| compound | theory | first-electron trap depth [eV] | first-electron lattice relaxation energy E_rel [eV] | correlation energy (U) [eV] |
|---|---|---|---|---|
| fourfold vacancy beside Al in HfO2 at Δμ(O) = −3 eV | HSE06 | 1.69 | 1.42 | 0.226 |